Compound, System, Method, Remark, Energy of the proposed path's top relative to the gas-phase reactant [eV]
"IrCl(CO)3* → Ir(CO)3* + Cl* elementary reaction on Si-terminated IrSi ((011) facet, axes b < a < c) with an Si precoverage of 7.6 per nm²", surface cell area 1.57 nm², RPBE//rev-vdW-DF2, "no saddle, as the path falls straight to the products; the top lies below the separated reactants or products", -1.59
reaction Ru(Me-amd)2(CO)2* → Ru(Me-amd)2(CO)* + CO* on Ru(0001) precovered with 1.9 Me-amd per nm², "1.59 nm² cell, Me-amd: N,N'-dimethylacetamidinate", RPBE//rev-vdW-DF2, "no saddle, as the path falls straight to the products", 2.12
the reaction SiH2Cl2* → SiHCl2* + H* on Si-terminated NbSi2(10-12) precovered with 9.1 Cl per nm², 1.53 nm² cell, optB88-vdW//rev-vdW-DF2, "the same calculation in rev-vdW-DF2 missed its lab check on clean surfaces' barriers; the layer has a lower arrangement that the search missed; the surface itself rearranges; counts from the reactant's rearranged layer; the top may be too high, as its layer is in a higher form than the reactant's; the search may have missed a lower arrangement of the layer; may include a further rebuilding of the surface; the barrier may be far too high, as the top wasn't joined to the reactant; any barrier to entering the layer is left out; no saddle, as the path falls straight to the products", 1.04
elementary step RhH(CO)4* → RhH(CO)3* + CO* over Rh(111) in the presence of 6.0 preadsorbed NH species per nm², surface cell area 1.01 nm², RPBE//rev-vdW-DF2, "no saddle, as the path falls straight to the products; the top lies below the separated reactants or products", -0.88